Calculated properties

DFT-r2SCAN gives BaBiNaO6Ti (F-43m) (+0.5% (001) biaxial strain) an E_strain of 0.531 meV per atom and an average in-plane normal stress (+ tensile, − compressive) of 1.621 GPa.

DFT-PBEsol gives Co3GeSi (Cmcm) (-2.4% (001) biaxial strain) (remark: doubtful) an E_strain of 14.70 meV per atom.

rigid-ion Morse (force field) gives K2NiF4-type Ca2GeO4 (I4/mmm) (uniaxial strain ∥ [110]: +1.5%, transverse dimensions constant) an E_strain of 2.323 meV per atom and a uniaxial normal stress (compression negative) of 4.140 GPa.

MACE-MPA-0 (machine-learned potential) predicts that Mg4S2SeTe (P3m1) (+2% biaxial strain in the (0001) plane) has an E_strain of 4.714 meV per atom and an average in-plane normal stress (+ tensile, − compressive) of 1.381 GPa.

PET-MAD-S 1.6+D3(BJ) (machine-learned potential) predicts that Bi2OS2 (P4/nmm) (-2.25% biaxial strain in the (001) plane) has an E_strain of 12.62 meV per atom and an average in-plane normal stress (+ tensile, − compressive) of -4.210 GPa.

MACE-MPA-0 (machine-learned potential) predicts that Mn3Ta5 (P4/mmm) (under uniaxial strain of +1.5% in the [001] direction) has an E_strain of 2.945 meV per atom and a uniaxial normal stress (compression negative) of 4.009 GPa.

DFT-PBEsol gives C3N6Y2 (C2/m) (uniaxial strain ∥ [010]: +2%, transverse dimensions constant) an E_strain of 1.813 meV per atom and a uniaxial normal stress (compression negative) of 2.547 GPa.

PET-OMat-S (machine-learned potential) gives LaY2Co2B2O3 (I4/mmm) (+1% biaxial strain in the (001) plane) an E_strain of 2.138 meV per atom and an average in-plane normal stress (+ tensile, − compressive) of 2.687 GPa.

MACE-MPA-0 (machine-learned potential) predicts that ordered In2Se0.5S0.5 (Amm2) (+1.5% biaxial (001) strain at constant perpendicular cell length) has an E_strain of 1.782 meV per atom and an average in-plane normal stress (+ tensile, − compressive) of 0.669 GPa.

SevenNet-l3i5 (machine-learned potential) gives Sn3Ge12Si (R3m) (-1.6% biaxial strain in the (0001) plane) an E_strain of 3.860 meV per atom and an average in-plane normal stress (+ tensile, − compressive) of -1.554 GPa.

MACE-MPA-0 (machine-learned potential) gives Ga5Mn2 (P4/mbm) (+2.4% (110) biaxial strain) an E_strain of 9.185 meV per atom and an average in-plane normal stress (+ tensile, − compressive) of 3.815 GPa.

PET-MAD-S 1.6 (machine-learned potential) gives Br2Pb3Te2 (C2/m) (-1.5% (001) biaxial strain) an E_strain of 2.482 meV per atom and an average in-plane normal stress (+ tensile, − compressive) of -0.689 GPa.

MACE-MPA-0 (machine-learned potential) gives Al3O2Sc9 (P-3m1) (under uniaxial strain of -1.2% in the [11-20] direction) an E_strain of 1.095 meV per atom and a uniaxial normal stress (compression negative) of -1.593 GPa.

SevenNet-l3i5 (machine-learned potential) gives Al3Ni3RuTi (Amm2) (under uniaxial strain of +1.6% in the [100] direction) an E_strain of 1.205 meV per atom and a uniaxial normal stress (compression negative) of 1.966 GPa.

DFT (LDA) predicts that NbCo4Pt (F-43m) (+1.5% biaxial strain in the (001) plane) has an E_strain of 7.325 meV per atom and an average in-plane normal stress (+ tensile, − compressive) of 6.273 GPa.

PET-MAD-S 1.6+D3(BJ) (machine-learned potential) predicts that cubic O2Zn (under uniaxial strain of +3% in the [111] direction) has an E_strain of 4.883 meV per atom and a uniaxial normal stress (compression negative) of 5.684 GPa.